Cr2Se3 in R-3, +0.75% uniaxial strain along [0001] | SevenNet-0 (machine-learned potential) | E(ε) − E(0) 0.202 meV/atom | uniaxial stress (tension positive) 0.417 GPa
NdCd in Pm-3m, -1% biaxial strain in the (110) plane | SevenNet-l3i5 (machine-learned potential) | E(ε) − E(0) 1.553 meV/atom | average in-plane normal stress (+ tensile, − compressive) -0.877 GPa
SmPtSi3 in I4mm, -1.5% biaxial strain in (001), no Poisson relaxation | SevenNet-l3i5 (machine-learned potential) | E(ε) − E(0) 6.005 meV/atom | average in-plane normal stress (+ tensile, − compressive) -3.710 GPa
CdHg2ZnTe4 in Pmm2, +2.4% strain along [001], no Poisson relaxation | rev-vdW-DF2 | E(ε) − E(0) 2.861 meV/atom | uniaxial stress (tension positive) 1.109 GPa
Li2TaNbO6 in R3, (0001)-plane biaxial strain: -1.5% | SevenNet-l3i5 (machine-learned potential) | E(ε) − E(0) 4.820 meV/atom | average in-plane normal stress (+ tensile, − compressive) -4.469 GPa
2H-tin disulfide, under uniaxial strain of -3.6% in the [1-100] direction | PBE+D3(BJ) | E(ε) − E(0) 10.96 meV/atom | uniaxial stress (tension positive) -4.341 GPa
Li5AgCl6 in P-3m1, -4.5% strain along [1-100], no Poisson relaxation | PET-MAD-S 1.6 (machine-learned potential) | E(ε) − E(0) 7.467 meV/atom | uniaxial stress (tension positive) -3.184 GPa
GeSi3 in R3m, (0001)-plane biaxial strain: -1.5% | SevenNet-l3i5 (machine-learned potential) | E(ε) − E(0) 5.290 meV/atom | average in-plane normal stress (+ tensile, − compressive) -2.703 GPa